Calculated properties

uncovered (110) face of tungsten, Hf atom (bonded to 4 O, and to W of the surface) of intact adsorbed Hf(OMe)4, coverage 0.88 per nm²
functional: RPBE ΔSCF on r2SCAN+rVV10 geometries
remark: its lab check passed, but had no case like this; its calibration, in a metal, may not carry over; less sure for a transition metal in a compound
hafnium 4f7/2 electron binding energy below the Fermi level after calibration against a single experimental peak: 14.96 eV

hydroxylated m-HfO2(-111) with terminal and bridging OH coverages of 2.3 and 2.3 nm⁻², surface Hf atom (bonded to 6 O, and to O of the adsorbate; 1.6 Å below the adsorbate-free surface's top heavy atom) beside intact adsorbed O3, coverage 0.76 per nm²
functional: r2SCAN ΔSCF on r2SCAN+rVV10 geometries
remark: its lab check passed, but had no case like this; its calibration, in a metal, may not carry over; less sure for a transition metal in a compound
Hf 4f7/2 binding energy (referenced to the vacuum level of the adsorbate-free surface, calibrated to one measured line): 21.72 eV

gaseous tetrakis(diethylamido)hafnium (Hf(NEt2)4), Hf atom (bonded to 4 N), isolated molecule
functional: PBEsol ΔSCF on r2SCAN+rVV10 geometries
remark: its lab check passed, but lacked some of these elements; its calibration, in a metal, may not carry over; less sure for a transition metal in a compound
vacuum-referenced Hf 4f7/2 core-level binding energy calibrated against one experimental peak: 19.78 eV

α-cristobalite SiO2(101) surface with 4.9 single silanol groups per nm², Hf atom (in C6H18HfN3; bonded to 3 N, and to 2 O of the surface) of the adsorbed product of the step O-H* + HfCp(NMe2)3 → O-Hf(NMe2)3* + CpH, coverage 0.61 per nm²
functional: r2SCAN ΔSCF on r2SCAN+rVV10 geometries
remark: its lab check passed, but had no case like this; its calibration, in a metal, may not carry over; the product may have lower forms; less sure for a transition metal in a compound
Hf 4f7/2 binding energy (referenced to the vacuum level of the adsorbate-free surface, calibrated to one measured line): 21.03 eV

AlN(10-10) with one NH2 adsorbed at each top-layer Al site and one H at each top-layer N site, Hf atom (in C9H24HfN3; bonded to 3 N, and to 2 N of the surface) of the adsorbed product of the step N-H* + Hf(NEtMe)4 → N-Hf(NEtMe)3* + HNEtMe, coverage 1.08 per nm²
functional: HSE06 ΔSCF on r2SCAN+rVV10 geometries
remark: its lab check passed, but had no case like this; its calibration, in a metal, may not carry over; the product may have lower forms; less sure for a transition metal in a compound
Hf 4f7/2 binding energy (referenced to the vacuum level of the adsorbate-free surface, calibrated to one measured line): 19.03 eV

β-Si3N4(0001) slab terminated by 6.0 NH2 and 6.0 NH per square nanometer of surface, Hf atom (in Cl2H2HfN; bonded to N and 2 Cl, and to 4 N of the surface) of the adsorbed product of the step N-HfCl3* + NH3 → N-HfCl2(NH2)* + HCl (earlier: HfCl4 binds at N-H and loses Cl as HCl), coverage 0.67 per nm²
functional: PBEsol ΔSCF on r2SCAN+rVV10 geometries
remark: its lab check passed, but had no case like this; its calibration, in a metal, may not carry over; the product may have lower forms; less sure for a transition metal in a compound
Hf 4f7/2 binding energy (referenced to the vacuum level of the adsorbate-free surface, calibrated to one measured line): 19.53 eV

(2×1)-reconstructed Si(100) surface with one Si–OH and one Si–H per dimer, all Si–OH on the same side of the row, Hf atom (bonded to 4 Cl, and to 2 O of the surface) of intact adsorbed HfCl4, coverage 0.85 per nm²
functional: r2SCAN ΔSCF on r2SCAN+rVV10 geometries
remark: its lab check passed, but had no case like this; its calibration, in a metal, may not carry over; less sure, as electrons probably drifted into a level that the hole pulls down; less sure for a transition metal in a compound
Hf 4f7/2 binding energy (referenced to the vacuum level of the adsorbate-free surface, calibrated to one measured line): 21.74 eV

hydroxylated bixbyite Y2O3(111), with 3.1 bridging OH per nm², Hf atom (in Cl3Hf; bonded to 3 Cl, and to 2 O of the surface) of the adsorbed product of the step O-H* + HfCl4 → O-HfCl3* + HCl, coverage 0.52 per nm²
functional: HSE06 ΔSCF on r2SCAN+rVV10 geometries
remark: its lab check passed, but had no case like this; its calibration, in a metal, may not carry over; the product may have lower forms; less sure for a transition metal in a compound
Hf 4f7/2 binding energy (referenced to the vacuum level of the adsorbate-free surface, calibrated to one measured line): 20.33 eV

hydroxylated hexagonal La2O3(0001) surface at a coverage of 10.0 OH nm⁻², Hf atom (in C6H18HfN3; bonded to 3 N, and to 3 O of the surface) of the adsorbed product of the step O-H* + Hf(NMe2)4 → O-Hf(NMe2)3* + HNMe2, coverage 0.83 per nm²
functional: HSE06 ΔSCF on r2SCAN+rVV10 geometries
remark: its lab check passed, but had no case like this; one of several forms of this termination; the surface is metastable, as it has a lower form; its calibration, in a metal, may not carry over; the product may have lower forms; a little less sure, as it converged slowly; less sure for a transition metal in a compound
Hf 4f7/2 binding energy (referenced to the vacuum level of the adsorbate-free surface, calibrated to one measured line): 18.68 eV

uncovered (110) face of molybdenum, Hf atom (bonded to 2 H and 8 C, and to 3 Mo of the surface) of intact adsorbed HfCp2Me2, coverage 0.89 per nm²
functional: RPBE ΔSCF on r2SCAN+rVV10 geometries
remark: its lab check passed, but had no case like this; partly dissociated, with a bond stretched by over 18%; its calibration, in a metal, may not carry over; at best metastable, as a reacted form is lower; less sure for a transition metal in a compound
hafnium 4f7/2 electron binding energy below the Fermi level after calibration against a single experimental peak: 15.17 eV

uncovered (111) face of rhodium, Hf atom (in C6H18HfN3; bonded to 3 N, and to 3 Rh of the surface) of the adsorbed product of the step Hf(NMe2)4 → Hf(NMe2)3* + NMe2*, coverage 1.01 per nm²
functional: PBEsol ΔSCF on r2SCAN+rVV10 geometries
remark: its lab check passed, but had no case like this; its calibration, in a metal, may not carry over; the product may have lower forms; less sure for a transition metal in a compound
hafnium 4f7/2 electron binding energy below the Fermi level after calibration against a single experimental peak: 14.76 eV

α-Al2O3 (0001) (hydroxylated, bridging OH: 15.3 nm⁻²), Hf atom (in HfI3; bonded to 3 I, and to 3 O of the surface) of the adsorbed product of the step O-H* + HfI4 → O-HfI3* + HI, coverage 0.73 per nm²
functional: r2SCAN ΔSCF on r2SCAN+rVV10 geometries
remark: its lab check passed, but had no case like this; its calibration, in a metal, may not carry over; the product may have lower forms; less sure for a transition metal in a compound
Hf 4f7/2 binding energy (referenced to the vacuum level of the adsorbate-free surface, calibrated to one measured line): 20.85 eV

uncovered (111) face of copper, Hf atom (bonded to 4 F, and to 2 Cu of the surface) of intact adsorbed HfF4, coverage 1.14 per nm²
functional: r2SCAN ΔSCF on r2SCAN+rVV10 geometries
remark: its lab check passed, but had no case like this; its calibration, in a metal, may not carry over; less sure for a transition metal in a compound
hafnium 4f7/2 electron binding energy below the Fermi level after calibration against a single experimental peak: 16.53 eV

bare TiN(100), Hf atom (in Cl3Hf; bonded to 3 Cl, and to N of the surface) of the adsorbed product of the step HfCl4 → HfCl3* + Cl*, coverage 0.86 per nm²
functional: PBEsol ΔSCF on r2SCAN+rVV10 geometries
remark: its lab check passed, but had no case like this; the program warned about the relaxation's electronic state; its calibration, in a metal, may not carry over; the product may have lower forms; less sure for a transition metal in a compound
hafnium 4f7/2 electron binding energy below the Fermi level after calibration against a single experimental peak: 15.72 eV

(0001)-oriented 4H-SiC with all top-layer Si atoms capped 1:1 by H, Hf atom (in C6H18HfN3; bonded to 3 N, and to Si of the surface) of the adsorbed product of the step Si-H* + Hf(NMe2)4 → Si-Hf(NMe2)3* + HNMe2, coverage 1.02 per nm²
functional: HSE06 ΔSCF on r2SCAN+rVV10 geometries
remark: its lab check passed, but had no case like this; its calibration, in a metal, may not carry over; the product may have lower forms; less sure for a transition metal in a compound
Hf 4f7/2 binding energy (referenced to the vacuum level of the adsorbate-free surface, calibrated to one measured line): 20.57 eV